With r2SCAN+U, at the ground state's structure, we obtain for CaAlO4B in Ccc2, No. 37 an estimated energy of the trivalent cerium 5d state below the bottom of the conduction band of 0.73 eV.
Calculations on SrSCl in Immm with r2SCAN+U, at the ground state's structure yield an estimated energy of the trivalent cerium 5d state below the bottom of the conduction band of 0.52 eV.
Calculations on BaSiO3 in R-3m with r2SCAN+U, at the ground state's structure yield an estimated energy of the trivalent cerium 5d state below the bottom of the conduction band of 0.01 eV.
With PBEsol, at the ground state's structure, we obtain for AlLaBaO4 in P212121, No. 19 an estimated energy of the trivalent cerium 5d state below the bottom of the conduction band of 0.65 eV.
With PBEsol, at the ground state's structure, we obtain for YSeF in P63/mmc, No. 194 an estimated energy of the trivalent cerium 5d state below the bottom of the conduction band of 0.34 eV.
Calculations on perovskite LuLaO3 with r2SCAN+U, at the ground state's structure yield an estimated energy of the trivalent cerium 5d state below the bottom of the conduction band of 0.58 eV.
Calculations on Cs3Sr2H7 in I4/mmm with PBEsol, at the ground state's structure yield an estimated energy of the trivalent cerium 5d state below the bottom of the conduction band of 1.50 eV.
Calculations on AlCa2O3Br in P4/nmm, No. 129 with r2SCAN+U, at the ground state's structure yield an estimated energy of the trivalent cerium 5d state below the bottom of the conduction band of 1.22 eV.
With PBEsol, at the ground state's structure, we obtain for LaPO4 in P21/c, No. 14 an estimated energy of the trivalent cerium 5d state below the bottom of the conduction band of 0.97 eV.
Calculations on Sr2Sc2B4O11 in P-1, No. 2 with r2SCAN+U, at the ground state's structure yield an estimated energy of the trivalent cerium 5d state below the bottom of the conduction band of 0.84 eV.
Calculations on Ba2Cd2P2O11Se in P21/c, No. 14 with r2SCAN+U, at the ground state's structure yield an estimated energy of the trivalent cerium 5d state below the bottom of the conduction band of 0.28 eV.
Calculations on GaGd3O6 in Cmc21, No. 36 with r2SCAN+U, at the ground state's structure yield an estimated energy of the trivalent cerium 5d state below the bottom of the conduction band of -0.03 eV.
With r2SCAN+U, at the ground state's structure, we obtain for BaCdCl4 in I41/a an estimated energy of the trivalent cerium 5d state below the bottom of the conduction band of 1.00 eV.
With r2SCAN+U, at the ground state's structure, we obtain for SrGaAlS4 in P4/nbm an estimated energy of the trivalent cerium 5d state below the bottom of the conduction band of 0.68 eV.
With PBEsol, at the ground state's structure, we obtain for Sr3B2S6 in C2/c, No. 15 an estimated energy of the trivalent cerium 5d state below the bottom of the conduction band of 0.95 eV.
Calculations on monoclinic Al2SrO4 with r2SCAN+U, at the ground state's structure yield an estimated energy of the trivalent cerium 5d state below the bottom of the conduction band of 0.72 eV.
With r2SCAN+U, at the ground state's structure, we obtain for norsethite BaMgC2O6 in R-3c, No. 167 an estimated energy of the trivalent cerium 5d state below the bottom of the conduction band of 1.69 eV.
Calculations on lutetium aluminum garnet (Al5Lu3O12) with r2SCAN+U, at the ground state's structure yield an estimated energy of the trivalent cerium 5d state below the bottom of the conduction band of 0.90 eV.
Calculations on Sr3Sc4O9 in R3 with PBEsol, at the ground state's structure yield an estimated energy of the trivalent cerium 5d state below the bottom of the conduction band of 0.74 eV.
With r2SCAN+U, at the ground state's structure, we obtain for Al2La4O9 in P21/c, No. 14 an estimated energy of the trivalent cerium 5d state below the bottom of the conduction band of 0.20 eV.
With PBEsol, at the ground state's structure, we obtain for CaBiO2Cl in P21/m an estimated energy of the trivalent cerium 5d state below the bottom of the conduction band of 0.07 eV.
With r2SCAN+U, at the ground state's structure, we obtain for Mg2La2GeO7 in P-421m, No. 113 an estimated energy of the trivalent cerium 5d state below the bottom of the conduction band of 0.07 eV.
With r2SCAN+U, at the ground state's structure, we obtain for ZrLu2O5 in Cmcm, No. 63 an estimated energy of the trivalent cerium 5d state below the bottom of the conduction band of 0.12 eV.
With PBEsol, at the ground state's structure, we obtain for Y2O3 in R-3, No. 148 an estimated energy of the trivalent cerium 5d state below the bottom of the conduction band of 0.14 eV.